Computed values

According to HSE06, orthorhombic RhSbO<sub>4</sub> [Pnc2] has a theoretical lowest direct bandgap of 2.48 eV, a theoretical E<sub>g</sub> (with SOC) of 2.44 eV and a theoretical spin-orbit-corrected direct band-gap energy of 2.48 eV.

According to r2SCAN, monoclinic K<sub>2</sub>LiBO<sub>3</sub> [C2] has a hole effective mass at 2° from the c axis of 4.2 m0 and a hole effective mass along [010] of 40 m0.